Computed values

Compound  Space group  Case  Theory  Remark  Highest-frequency Γ mode without LO–TO splitting [cm-1]
GaBP2  R3m, #160  -  DFT-LDA  without LO-TO splitting  737
Co2PBr  P-6m2, #187  -1.5% biaxial strain in the (0001) plane, other dimensions held  DFT (PBEsol)  without LO-TO splitting  441